At the PBEsol level, BaPbHgO2Cl2 [Cm] shows an elastic Debye temperature of 169.2 K.
At the PBEsol level, BeCd2Se2Te [P3m1] shows an elastic Debye temperature of 214.6 K.
At the PBEsol level, Zr2PtSi2 [Immm] shows an elastic Debye temperature of 449.1 K.
According to HSE06, Al5 As4 Sb1 [No. 82] has an elastic Debye temperature of 377.9 K.